Calculated properties

crystal, system, theory, remark, ⁶⁷Zn quadrupole coupling C_Q (eQV_zz/h) [MHz], quadrupolar asymmetry
low-density a-InGaZnO₄ (ρ = 5.53 g/cm³), "Zn atom (bonded to 4 O at 1.88 to 2.07 Å), defect-free, melt-quenched sample 4", r2SCAN meta-GGA, such values missed their lab check; a learned potential made the glass, 28.2, 0.64